r2SCAN run on tetragonal intermetallic Sc5Zn2Bi (space group I4/mcm) finished: ε″ (interband, 0.5 eV) = 60, ε″ (interband, 0.75 eV) = 48, ε″ (interband, 1 eV) = 43, ε″ (interband, 1.25 eV) = 25, ε″ (interband, 1.5 eV) = 19, ε″ (interband, 2 eV) = 10